Calculations on LiSbF6 (space group Fm-3m, #225) with DFT-HSE06 (remark: doubtful: it includes the strain energy of another functional's geometry) yield an energy of formation of -2.62 eV/atom. Calculations on YScTl2Se4 (space group P2/m, #10) with DFT-r2SCAN yield a bulk modulus of 45 GPa. Calculations on Au2Pd2SnBi (space group Cmcm, #63) with DFT-PBEsol yield a density of states within about 0.4 eV of the Fermi level of 0.461 states/eV per atom. Calculations on 1T-TiSeS with r2SCAN+rVV10 yield a density of 4.243 g/cm³, a mean distance to the nearest neighbour of 2.462 Å, a lattice constant a of 3.476 Å, a lattice constant c of 5.942 Å and a mean distance from the Ti site to its 6 nearest neighbours of 2.487 Å. With MACE-MPA-0 (machine-learned potential), we obtain for Bi2Sn3Sb6 (space group R3m, #160) an energy of formation of 0.01 eV/atom. With MACE-MPA-0 (machine-learned potential), we obtain for Ti4CuAl (space group P4/mmm, #123) a lowest optical phonon at the zone centre (negative if imaginary) of 107.3 cm⁻¹. With SevenNet-l3i5+D3(BJ) (machine-learned potential), we obtain for LaFCl2 (space group P63/mmc) (-0.8% biaxial strain in the (0001) plane) an energy relative to the unstrained cell of 1.406 meV/atom and a mean in-plane stress, positive in tension of -1.212 GPa. Calculations on Au2CuIn2 (space group C2/m) with PET-OMat-S (machine-learned potential) (remark: doubtful: it relaxed to a cell whose proportions differ from the given one's by over 8%) yield a shear modulus (Hill average) of 10.56 GPa, a Young's modulus (Hill average) of 30.00 GPa, a Poisson's ratio (Hill average) of 0.421, a longitudinal speed of sound in a polycrystal of 2.568 km/s, a transverse speed of sound in a polycrystal of 0.950 km/s and an elastic Debye temperature of 119.3 K. Calculations on ordered Ga0.5In0.5CrO4 (space group P-3m1, #164) with DFT-PBEsol (remark: doubtful) yield a mean electron mass of 2.58 m_e. Calculations on Hf2WC2N (space group Imm2, #44) with DFT-PBEsol yield a volume of 11.3 Å³/atom. With DFT-HSE06, we obtain for ordered SnS0.75Se0.25Te (space group P3m1, #156) a theoretical band gap of 0.00 eV. With DFT-PBEsol, we obtain for Mg3Zn3S5Se (space group P1, #1) (-2.4% [100] uniaxial strain) a hole mass (harmonic mean over directions) of 0.548 m_e, an energy relative to the unstrained cell of 2.472 meV/atom and a uniaxial stress, positive in tension of -1.460 GPa. With DFT-HSE06, we obtain for Ca2Pd6B (space group Fm-3m, #225) a density of states within about 0.2 eV of the Fermi level of 0.155 states/eV per atom. With SevenNet-0 (machine-learned potential), we obtain for Mg2HgCdTe4 (space group P3m1) a volume of 35.5 Å³/atom. With DFT-PBEsol, we obtain for Sr3Al3Ge2TaO14 (space group P321, #150) an energy of formation of -2.80 eV/atom. With MEAM (force field), we obtain for CoPd5 (space group R32, #155) (-2% (0001) biaxial strain) a volume of 13.6 Å³/atom.